gaseous AsH2(OSiMe3), name: (trimethylsiloxy)arsine by binary-encounter-Bethe (BEB) theory on Hartree-Fock orbitals with an ωB97M-V threshold (remark: not checked against measurements) => k_ion (Maxwellian electrons, kBT = 2 eV) 3.3e-16 m³/s, k_ion (Maxwellian electrons, kBT = 3 eV) 2.9e-15 m³/s, k_ion (Maxwellian electrons, kBT = 5 eV) 2.1e-14 m³/s, k_ion (Maxwellian electrons, kBT = 10 eV) 1.1e-13 m³/s
gaseous ScCl3(OMe2), name: trichloro(dimethyl ether)scandium by binary-encounter-Bethe (BEB) theory on Hartree-Fock orbitals with an ωB97M-V threshold (remark: not checked against measurements; Hartree-Fock's electronic state may differ from DFT's) => k_ion (Maxwellian electrons, kBT = 2 eV) 2.9e-16 m³/s, k_ion (Maxwellian electrons, kBT = 3 eV) 2.9e-15 m³/s, k_ion (Maxwellian electrons, kBT = 5 eV) 2.2e-14 m³/s, k_ion (Maxwellian electrons, kBT = 10 eV) 1.2e-13 m³/s
gaseous IrCp(CO)(CNMe), name: carbonyl(cyclopentadienyl)(methyl isocyanide)iridium by binary-encounter-Bethe (BEB) theory on Hartree-Fock orbitals with an ωB97M-V threshold (remark: not checked against measurements; Hartree-Fock's electronic state may differ from DFT's) => k_ion (Maxwellian electrons, kBT = 2 eV) 1.5e-15 m³/s, k_ion (Maxwellian electrons, kBT = 3 eV) 8e-15 m³/s, k_ion (Maxwellian electrons, kBT = 5 eV) 4e-14 m³/s, k_ion (Maxwellian electrons, kBT = 10 eV) 1.8e-13 m³/s
gaseous PBr2, name: phosphorus dibromide by binary-encounter-Bethe (BEB) theory on Hartree-Fock orbitals with an ωB97M-V threshold (remark: not checked against measurements) => k_ion (Maxwellian electrons, kBT = 2 eV) 4.3e-16 m³/s, k_ion (Maxwellian electrons, kBT = 3 eV) 3.2e-15 m³/s, k_ion (Maxwellian electrons, kBT = 5 eV) 1.9e-14 m³/s, k_ion (Maxwellian electrons, kBT = 10 eV) 9.1e-14 m³/s
gaseous GeH2Br, name: bromogermyl radical by binary-encounter-Bethe (BEB) theory on Hartree-Fock orbitals with an ωB97M-V threshold (remark: not checked against measurements) => k_ion (Maxwellian electrons, kBT = 2 eV) 3.5e-16 m³/s, k_ion (Maxwellian electrons, kBT = 3 eV) 2.6e-15 m³/s, k_ion (Maxwellian electrons, kBT = 5 eV) 1.5e-14 m³/s, k_ion (Maxwellian electrons, kBT = 10 eV) 7.1e-14 m³/s
gaseous Ir(MeCp)(C2H4)2, name: bis(ethylene)(methylcyclopentadienyl)iridium by binary-encounter-Bethe (BEB) theory on Hartree-Fock orbitals with an ωB97M-V threshold (remark: not checked against measurements; Hartree-Fock's electronic state may differ from DFT's) => k_ion (Maxwellian electrons, kBT = 2 eV) 1.3e-15 m³/s, k_ion (Maxwellian electrons, kBT = 3 eV) 8.2e-15 m³/s, k_ion (Maxwellian electrons, kBT = 5 eV) 4.5e-14 m³/s, k_ion (Maxwellian electrons, kBT = 10 eV) 2.2e-13 m³/s
gaseous SiHClBrI, name: bromochloroiodosilane by binary-encounter-Bethe (BEB) theory on Hartree-Fock orbitals with an ωB97M-V threshold (remark: not checked against measurements) => k_ion (Maxwellian electrons, kBT = 2 eV) 4.3e-16 m³/s, k_ion (Maxwellian electrons, kBT = 3 eV) 3.6e-15 m³/s, k_ion (Maxwellian electrons, kBT = 5 eV) 2.3e-14 m³/s, k_ion (Maxwellian electrons, kBT = 10 eV) 1.2e-13 m³/s
gaseous RuF3(OH), name: trifluoro(hydroxo)ruthenium by binary-encounter-Bethe (BEB) theory on Hartree-Fock orbitals with an ωB97M-V threshold (remark: not checked against measurements; its ionization threshold is unsure; Hartree-Fock's electronic state may differ from DFT's; a ground state's spin is unsure) => k_ion (Maxwellian electrons, kBT = 2 eV) 2.2e-17 m³/s, k_ion (Maxwellian electrons, kBT = 3 eV) 3.3e-16 m³/s, k_ion (Maxwellian electrons, kBT = 5 eV) 3.8e-15 m³/s, k_ion (Maxwellian electrons, kBT = 10 eV) 3.2e-14 m³/s
gaseous MoCl2(CO)3, name: tricarbonyldichloromolybdenum by binary-encounter-Bethe (BEB) theory on Hartree-Fock orbitals with an ωB97M-V threshold (remark: not checked against measurements; Hartree-Fock's electronic state may differ from DFT's; a ground state's spin is unsure) => k_ion (Maxwellian electrons, kBT = 2 eV) 4.1e-16 m³/s, k_ion (Maxwellian electrons, kBT = 3 eV) 3.2e-15 m³/s, k_ion (Maxwellian electrons, kBT = 5 eV) 2.1e-14 m³/s, k_ion (Maxwellian electrons, kBT = 10 eV) 1.1e-13 m³/s
gaseous FNO, name: nitrosyl fluoride by binary-encounter-Bethe (BEB) theory on Hartree-Fock orbitals with an ωB97M-V threshold (remark: not checked against measurements) => k_ion (Maxwellian electrons, kBT = 2 eV) 1.1e-17 m³/s, k_ion (Maxwellian electrons, kBT = 3 eV) 1.6e-16 m³/s, k_ion (Maxwellian electrons, kBT = 5 eV) 1.7e-15 m³/s, k_ion (Maxwellian electrons, kBT = 10 eV) 1.4e-14 m³/s
gaseous InMeF(dmp), name: (3-dimethylaminopropyl)fluoro(methyl)indium by binary-encounter-Bethe (BEB) theory on Hartree-Fock orbitals with an ωB97M-V threshold (remark: not checked against measurements) => k_ion (Maxwellian electrons, kBT = 2 eV) 4.3e-16 m³/s, k_ion (Maxwellian electrons, kBT = 3 eV) 3.4e-15 m³/s, k_ion (Maxwellian electrons, kBT = 5 eV) 2.4e-14 m³/s, k_ion (Maxwellian electrons, kBT = 10 eV) 1.3e-13 m³/s
gaseous IrCp(NMe3), name: (cyclopentadienyl)(trimethylamine)iridium by binary-encounter-Bethe (BEB) theory on Hartree-Fock orbitals with an ωB97M-V threshold (remark: not checked against measurements; Hartree-Fock's electronic state may differ from DFT's) => k_ion (Maxwellian electrons, kBT = 2 eV) 3.4e-15 m³/s, k_ion (Maxwellian electrons, kBT = 3 eV) 1.4e-14 m³/s, k_ion (Maxwellian electrons, kBT = 5 eV) 6e-14 m³/s, k_ion (Maxwellian electrons, kBT = 10 eV) 2.4e-13 m³/s
gaseous TaCl4(NEtMe), name: tetrachloro(ethylmethylamido)tantalum by binary-encounter-Bethe (BEB) theory on Hartree-Fock orbitals with an ωB97M-V threshold (remark: not checked against measurements; Hartree-Fock's electronic state may differ from DFT's) => k_ion (Maxwellian electrons, kBT = 2 eV) 3.8e-16 m³/s, k_ion (Maxwellian electrons, kBT = 3 eV) 3.7e-15 m³/s, k_ion (Maxwellian electrons, kBT = 5 eV) 2.8e-14 m³/s, k_ion (Maxwellian electrons, kBT = 10 eV) 1.6e-13 m³/s
gaseous ZrCl(NH2)2, name: diamidochlorozirconium by binary-encounter-Bethe (BEB) theory on Hartree-Fock orbitals with an ωB97M-V threshold (remark: not checked against measurements; Hartree-Fock's electronic state may differ from DFT's) => k_ion (Maxwellian electrons, kBT = 2 eV) 8.9e-16 m³/s, k_ion (Maxwellian electrons, kBT = 3 eV) 4.7e-15 m³/s, k_ion (Maxwellian electrons, kBT = 5 eV) 2.3e-14 m³/s, k_ion (Maxwellian electrons, kBT = 10 eV) 1e-13 m³/s
gaseous MoCl5(NHMe2), name: pentachloro(dimethylamine)molybdenum by binary-encounter-Bethe (BEB) theory on Hartree-Fock orbitals with an ωB97M-V threshold (remark: not checked against measurements; its ionization threshold is unsure; Hartree-Fock's electronic state may differ from DFT's) => k_ion (Maxwellian electrons, kBT = 2 eV) 4.2e-16 m³/s, k_ion (Maxwellian electrons, kBT = 3 eV) 4e-15 m³/s, k_ion (Maxwellian electrons, kBT = 5 eV) 3e-14 m³/s, k_ion (Maxwellian electrons, kBT = 10 eV) 1.7e-13 m³/s
gaseous Si(OH)(OtBu), name: (tert-butoxo)(hydroxo)silicon by binary-encounter-Bethe (BEB) theory on Hartree-Fock orbitals with an ωB97M-V threshold (remark: not checked against measurements) => k_ion (Maxwellian electrons, kBT = 2 eV) 3.5e-16 m³/s, k_ion (Maxwellian electrons, kBT = 3 eV) 2.8e-15 m³/s, k_ion (Maxwellian electrons, kBT = 5 eV) 1.9e-14 m³/s, k_ion (Maxwellian electrons, kBT = 10 eV) 1e-13 m³/s
gaseous CMe2, name: dimethylcarbon by binary-encounter-Bethe (BEB) theory on Hartree-Fock orbitals with an ωB97M-V threshold (remark: not checked against measurements; a ground state's spin is unsure) => k_ion (Maxwellian electrons, kBT = 2 eV) 3.7e-16 m³/s, k_ion (Maxwellian electrons, kBT = 3 eV) 2.2e-15 m³/s, k_ion (Maxwellian electrons, kBT = 5 eV) 1.2e-14 m³/s, k_ion (Maxwellian electrons, kBT = 10 eV) 5.7e-14 m³/s
gaseous IrBr(CO)3, name: bromotricarbonyliridium by binary-encounter-Bethe (BEB) theory on Hartree-Fock orbitals with an ωB97M-V threshold (remark: not checked against measurements; Hartree-Fock's electronic state may differ from DFT's) => k_ion (Maxwellian electrons, kBT = 2 eV) 5e-16 m³/s, k_ion (Maxwellian electrons, kBT = 3 eV) 3.7e-15 m³/s, k_ion (Maxwellian electrons, kBT = 5 eV) 2.2e-14 m³/s, k_ion (Maxwellian electrons, kBT = 10 eV) 1.1e-13 m³/s
gaseous TiClBr3, name: tribromochlorotitanium by binary-encounter-Bethe (BEB) theory on Hartree-Fock orbitals with an ωB97M-V threshold (remark: not checked against measurements; Hartree-Fock's electronic state may differ from DFT's) => k_ion (Maxwellian electrons, kBT = 2 eV) 3.1e-16 m³/s, k_ion (Maxwellian electrons, kBT = 3 eV) 3.1e-15 m³/s, k_ion (Maxwellian electrons, kBT = 5 eV) 2.3e-14 m³/s, k_ion (Maxwellian electrons, kBT = 10 eV) 1.2e-13 m³/s
gaseous HfF(NMe2)2, name: bis(dimethylamido)fluorohafnium by binary-encounter-Bethe (BEB) theory on Hartree-Fock orbitals with an ωB97M-V threshold (remark: not checked against measurements; Hartree-Fock's electronic state may differ from DFT's) => k_ion (Maxwellian electrons, kBT = 2 eV) 1.4e-15 m³/s, k_ion (Maxwellian electrons, kBT = 3 eV) 6.8e-15 m³/s, k_ion (Maxwellian electrons, kBT = 5 eV) 3.2e-14 m³/s, k_ion (Maxwellian electrons, kBT = 10 eV) 1.4e-13 m³/s
gaseous WFCl2, name: dichlorofluorotungsten by binary-encounter-Bethe (BEB) theory on Hartree-Fock orbitals with an ωB97M-V threshold (remark: not checked against measurements; Hartree-Fock's electronic state may differ from DFT's) => k_ion (Maxwellian electrons, kBT = 2 eV) 2.3e-16 m³/s, k_ion (Maxwellian electrons, kBT = 3 eV) 1.9e-15 m³/s, k_ion (Maxwellian electrons, kBT = 5 eV) 1.3e-14 m³/s, k_ion (Maxwellian electrons, kBT = 10 eV) 7.3e-14 m³/s
gaseous In(OH)3, name: trihydroxoindium by binary-encounter-Bethe (BEB) theory on Hartree-Fock orbitals with an ωB97M-V threshold (remark: not checked against measurements) => k_ion (Maxwellian electrons, kBT = 2 eV) 1.4e-16 m³/s, k_ion (Maxwellian electrons, kBT = 3 eV) 1.3e-15 m³/s, k_ion (Maxwellian electrons, kBT = 5 eV) 9.8e-15 m³/s, k_ion (Maxwellian electrons, kBT = 10 eV) 5.5e-14 m³/s
gaseous WO2(OiPr)2, name: diisopropoxodioxotungsten by binary-encounter-Bethe (BEB) theory on Hartree-Fock orbitals with an ωB97M-V threshold (remark: not checked against measurements; Hartree-Fock's electronic state may differ from DFT's) => k_ion (Maxwellian electrons, kBT = 2 eV) 2.5e-16 m³/s, k_ion (Maxwellian electrons, kBT = 3 eV) 2.6e-15 m³/s, k_ion (Maxwellian electrons, kBT = 5 eV) 2.1e-14 m³/s, k_ion (Maxwellian electrons, kBT = 10 eV) 1.3e-13 m³/s
gaseous V(O)Me3, name: trimethyloxovanadium by binary-encounter-Bethe (BEB) theory on Hartree-Fock orbitals with an ωB97M-V threshold (remark: not checked against measurements; Hartree-Fock's electronic state may differ from DFT's) => k_ion (Maxwellian electrons, kBT = 2 eV) 2.8e-16 m³/s, k_ion (Maxwellian electrons, kBT = 3 eV) 2.4e-15 m³/s, k_ion (Maxwellian electrons, kBT = 5 eV) 1.7e-14 m³/s, k_ion (Maxwellian electrons, kBT = 10 eV) 9.1e-14 m³/s
gaseous Mo(PF3)5, name: pentakis(trifluorophosphine)molybdenum by binary-encounter-Bethe (BEB) theory on Hartree-Fock orbitals with an ωB97M-V threshold (remark: not checked against measurements; Hartree-Fock's electronic state may differ from DFT's) => k_ion (Maxwellian electrons, kBT = 2 eV) 6e-16 m³/s, k_ion (Maxwellian electrons, kBT = 3 eV) 4e-15 m³/s, k_ion (Maxwellian electrons, kBT = 5 eV) 2.4e-14 m³/s, k_ion (Maxwellian electrons, kBT = 10 eV) 1.4e-13 m³/s
gaseous HfF2(NH2), name: amidodifluorohafnium by binary-encounter-Bethe (BEB) theory on Hartree-Fock orbitals with an ωB97M-V threshold (remark: not checked against measurements; Hartree-Fock's electronic state may differ from DFT's) => k_ion (Maxwellian electrons, kBT = 2 eV) 4.6e-16 m³/s, k_ion (Maxwellian electrons, kBT = 3 eV) 2.4e-15 m³/s, k_ion (Maxwellian electrons, kBT = 5 eV) 1.2e-14 m³/s, k_ion (Maxwellian electrons, kBT = 10 eV) 5.4e-14 m³/s
gaseous MoOCl(NEt2), name: chloro(diethylamido)oxomolybdenum by binary-encounter-Bethe (BEB) theory on Hartree-Fock orbitals with an ωB97M-V threshold (remark: not checked against measurements; its ionization threshold is unsure; Hartree-Fock's electronic state may differ from DFT's; a ground state's spin is unsure) => k_ion (Maxwellian electrons, kBT = 2 eV) 4.2e-16 m³/s, k_ion (Maxwellian electrons, kBT = 3 eV) 3.4e-15 m³/s, k_ion (Maxwellian electrons, kBT = 5 eV) 2.3e-14 m³/s, k_ion (Maxwellian electrons, kBT = 10 eV) 1.3e-13 m³/s
gaseous SnCl2(OiPr), name: dichloro(isopropoxo)tin by binary-encounter-Bethe (BEB) theory on Hartree-Fock orbitals with an ωB97M-V threshold (remark: not checked against measurements) => k_ion (Maxwellian electrons, kBT = 2 eV) 3e-16 m³/s, k_ion (Maxwellian electrons, kBT = 3 eV) 2.8e-15 m³/s, k_ion (Maxwellian electrons, kBT = 5 eV) 2.1e-14 m³/s, k_ion (Maxwellian electrons, kBT = 10 eV) 1.2e-13 m³/s
gaseous (CH2SiH2)3, name: 1,3,5-trisilacyclohexane by binary-encounter-Bethe (BEB) theory on Hartree-Fock orbitals with an ωB97M-V threshold (remark: not checked against measurements) => k_ion (Maxwellian electrons, kBT = 2 eV) 4e-16 m³/s, k_ion (Maxwellian electrons, kBT = 3 eV) 3.7e-15 m³/s, k_ion (Maxwellian electrons, kBT = 5 eV) 2.6e-14 m³/s, k_ion (Maxwellian electrons, kBT = 10 eV) 1.4e-13 m³/s
gaseous GeCl3(NH2), name: aminotrichlorogermane by binary-encounter-Bethe (BEB) theory on Hartree-Fock orbitals with an ωB97M-V threshold (remark: not checked against measurements) => k_ion (Maxwellian electrons, kBT = 2 eV) 1.8e-16 m³/s, k_ion (Maxwellian electrons, kBT = 3 eV) 2e-15 m³/s, k_ion (Maxwellian electrons, kBT = 5 eV) 1.6e-14 m³/s, k_ion (Maxwellian electrons, kBT = 10 eV) 9.1e-14 m³/s
gaseous GeH2(PH3), name: dihydrido(phosphine)germanium by binary-encounter-Bethe (BEB) theory on Hartree-Fock orbitals with an ωB97M-V threshold (remark: not checked against measurements) => k_ion (Maxwellian electrons, kBT = 2 eV) 7.5e-16 m³/s, k_ion (Maxwellian electrons, kBT = 3 eV) 4.4e-15 m³/s, k_ion (Maxwellian electrons, kBT = 5 eV) 2.2e-14 m³/s, k_ion (Maxwellian electrons, kBT = 10 eV) 8.9e-14 m³/s